Computed values

Task: estimate the HSE result for a vacancy on the oxygen sublattice in Bi3Ga5O12 in Ia-3d (remark: further charges may be stable).
Answer: (+2/0) defect level above the top of the valence band 2.28 eV and (+2/0) defect level below the bottom of the conduction band 2.13 eV

Task: estimate the r2SCAN with HSE06 band edges result for a substitutional germanium impurity at the boron site in α-LaB3O6 (site 8f at 0.23 0.43 0.08).
Answer: (+1/-1) defect level above the top of the valence band 3.45 eV, (+1/-1) defect level below the bottom of the conduction band 3.94 eV, (-1/-3) defect level above the top of the valence band 6.17 eV and (-1/-3) defect level below the bottom of the conduction band 1.23 eV

Task: estimate the HSE result for a substitutional cobalt impurity at the indium site in ordered In1.5Al0.5O3 in R-3.
Answer: (+2/+1) defect level above the top of the valence band 0.01 eV, (+2/+1) defect level below the bottom of the conduction band 3.33 eV, (+1/0) defect level above the top of the valence band 0.39 eV, donor ionization energy (+1/0) 2.95 eV, acceptor ionization energy (0/-1) 1.90 eV and (0/-1) defect level below the bottom of the conduction band 1.43 eV

Q: What does r2SCAN+rVV10 with HSE06 band edges give for a substitutional iodine impurity at the selenium site in In3AsSe3 in Cm (site 2a at 0.18 0 0.09)?
A: The (+1/0) defect level above the top of the valence band is 0.89 eV and the donor ionization energy (+1/0) is 0.01 eV.

Q: What does DD-RSH-CAM give for a substitutional silicon impurity at the gallium site in Ca2BiGaO6 in P21/c (remark: further charges may be stable)?
A: The (+1/0) defect level above the top of the valence band is 3.59 eV and the donor ionization energy (+1/0) is 0.02 eV.

Q: What does HSE give for a zinc-on-strontium antisite in Sr2ZnPdO5 in Cmc21 (site 4a at 0 0.1 0)?
A: The (+2/0) defect level above the top of the valence band is 0.34 eV and the (+2/0) defect level below the bottom of the conduction band is 1.57 eV.

Task: estimate the HSE result for a defect pair of a substitutional silicon impurity at the scandium site and a hydrogen interstitial defect in bixbyite Sc2O3.
Answer: (+2/0) defect level above the top of the valence band 3.72 eV, (+2/0) defect level below the bottom of the conduction band 1.97 eV, (0/-2) defect level above the top of the valence band 5.45 eV and (0/-2) defect level below the bottom of the conduction band 0.24 eV

Q: What does r2SCAN with HSE06 band edges give for a cobalt interstitial defect in ZrO2 in P42/nmc (remark: further charges may be stable)?
A: The (+1/0) defect level above the top of the valence band is 4.91 eV, the donor ionization energy (+1/0) is 0.80 eV, the acceptor ionization energy (0/-1) is 5.17 eV and the (0/-1) defect level below the bottom of the conduction band is 0.54 eV.

Task: estimate the PBE0 result for Al on Mg's site next to Li on Mg's site in MgO in Fm-3m.
Answer: (+1/0) defect level above the top of the valence band 0.43 eV

Q: What does r2SCAN+rVV10 with HSE06 band edges give for a gallium interstitial in chalcopyrite-ordered In0.5Ga0.5As?
A: The (+1/0) defect level above the top of the valence band is 0.86 eV and the donor ionization energy (+1/0) is 0.00 eV.

Task: estimate the r²SCAN result for Si on Al's site next to Te on As's site in zinc-blende AlAs in F-43m.
Answer: (+2/0) defect level above the top of the valence band 1.08 eV

Q: What does HSE give for N on O's site in In2TiO5 in Pnma (site 4c at 0.44 0.25 0.68) (remark: further charges may be stable)?
A: The (+3/-1) defect level above the top of the valence band is 1.58 eV and the (+3/-1) defect level below the bottom of the conduction band is 2.11 eV.

Task: estimate the r2SCAN with HSE06 band edges result for a palladium-on-sodium antisite in Na2PdO2 in Immm.
Answer: acceptor ionization energy (0/-1) 1.77 eV and (0/-1) defect level below the bottom of the conduction band 1.34 eV

Q: What does r2SCAN with HSE06 band edges give for a gallium interstitial in Ga7BN8 in Cm (remark: further charges may be stable)?
A: The (+3/+2) defect level above the top of the valence band is 2.55 eV, the (+3/+2) defect level below the bottom of the conduction band is 0.84 eV, the (+2/+1) defect level above the top of the valence band is 3.17 eV, the (+2/+1) defect level below the bottom of the conduction band is 0.23 eV, the (+1/0) defect level above the top of the valence band is 3.37 eV and the donor ionization energy (+1/0) is 0.03 eV.

Task: estimate the HSE result for a substitutional oxygen impurity at the phosphorus site in ordered Cd0.5Zn0.5SiP2 in I-4.
Answer: (+1/-1) defect level above the top of the valence band 1.61 eV and (+1/-1) defect level below the bottom of the conduction band 0.53 eV

Task: estimate the HSE result for K vacancy in KNaLaNbO5 in P4/nmm (remark: further charges may be stable).
Answer: acceptor ionization energy (0/-1) 0.83 eV and (0/-1) defect level below the bottom of the conduction band 4.24 eV

Task: estimate the r²SCAN result for C on Si's site next to interstitial F in diamond cubic Si in Fd-3m.
Answer: (+1/-1) defect level above the top of the valence band 0.60 eV

Task: estimate the r2SCAN with HSE06 band edges result for a vacancy on the silver sublattice in AgCu2PS4 in I-42m.
Answer: acceptor ionization energy (0/-1) 0.10 eV and (0/-1) defect level below the bottom of the conduction band 2.43 eV

Q: What does PBE0 give for B on Al's site next to Zr on Al's site in wurtzite AlN in P63mc?
A: The (+2/+1) defect level above the top of the valence band is 0.61 eV, the (+1/0) defect level above the top of the valence band is 4.70 eV and the acceptor ionization energy (0/-1) is 5.41 eV.

Q: What does PBE0 give for a defect pair of a substitutional aluminum impurity at the silicon site and a hydrogen interstitial defect in β-Si3N4?
A: The (0/-2) defect level above the top of the valence band is 4.40 eV.

Q: What does HSE give for a strontium-on-copper antisite in SrCu2GeS4 in P3221?
A: The (+1/-1) defect level above the top of the valence band is 1.83 eV and the (+1/-1) defect level below the bottom of the conduction band is 0.55 eV.

Q: What does HSE give for Ho on Zn's site in Zn2VN3 in Cmc21 (remark: further charges may be stable; 4f levels left out)?
A: The (+1/0) defect level above the top of the valence band is 2.27 eV and the donor ionization energy (+1/0) is 0.08 eV.

Q: What does HSE give for a hydrogen interstitial defect in Bi4Cu4S9 in Pnma?
A: The (+1/-1) defect level above the top of the valence band is 1.28 eV and the (+1/-1) defect level below the bottom of the conduction band is 0.27 eV.

Q: What does HSE give for a substitutional carbon impurity at the antimony site in CuAu-ordered GaSb0.5As0.5?
A: The acceptor ionization energy (0/-1) is 0.02 eV and the (0/-1) defect level below the bottom of the conduction band is 0.64 eV.

Q: What does r2SCAN with HSE06 band edges give for Al on Zr's site in Zr3N4 in Pnma (site 4c at 0.07 0.25 0.12)?
A: The (+3/-1) defect level above the top of the valence band is 0.36 eV and the (+3/-1) defect level below the bottom of the conduction band is 1.62 eV.

Q: What does r2SCAN+rVV10 with HSE06 band edges give for a substitutional praseodymium impurity at the cadmium site in Cs2CdSn3Se8 in P212121 (remark: further charges may be stable; 4f levels left out)?
A: The (+1/-1) defect level above the top of the valence band is 1.77 eV and the (+1/-1) defect level below the bottom of the conduction band is 0.24 eV.

Q: What does DD-RSH-CAM give for a substitutional carbon impurity at the arsenic site in ordered CdSn0.5Si0.5As2 in I-4?
A: The acceptor ionization energy (0/-1) is 0.02 eV and the (0/-1) defect level below the bottom of the conduction band is 0.97 eV.

Task: estimate the r2SCAN with HSE06 band edges result for a vacancy on the hafnium sublattice in HfSnSi2O7 in C2 (remark: further charges may be stable).
Answer: (0/-3) defect level above the top of the valence band 1.67 eV, (0/-3) defect level below the bottom of the conduction band 2.49 eV, (-3/-4) defect level above the top of the valence band 2.49 eV and (-3/-4) defect level below the bottom of the conduction band 1.67 eV

Task: estimate the r²SCAN result for a vacancy of O next to interstitial H in HfZrO4 in Pc (an ordered alloy) (remark: the atom fills the vacancy).
Answer: (+3/+1) defect level above the top of the valence band 1.65 eV and (+1/-1) defect level above the top of the valence band 4.09 eV

Task: estimate the r2SCAN with HSE06 band edges result for a substitutional nickel impurity at the vanadium site in Ca2V2O7 in C2/m.
Answer: (-1/-2) defect level above the top of the valence band 2.60 eV, (-1/-2) defect level below the bottom of the conduction band 2.17 eV, (-2/-3) defect level above the top of the valence band 4.51 eV and (-2/-3) defect level below the bottom of the conduction band 0.26 eV

Task: estimate the r²SCAN result for a defect pair of a substitutional oxygen impurity at the fluorine site and a substitutional yttrium impurity at the calcium site in CaF2 in Fm-3m.
Answer: (+1/0) defect level above the top of the valence band 2.02 eV

Q: What does HSE give for Al on Zn's site in chalcopyrite ZnGeP2 in I-42d (remark: further charges may be stable)?
A: The (+1/0) defect level above the top of the valence band is 1.85 eV and the donor ionization energy (+1/0) is 0.03 eV.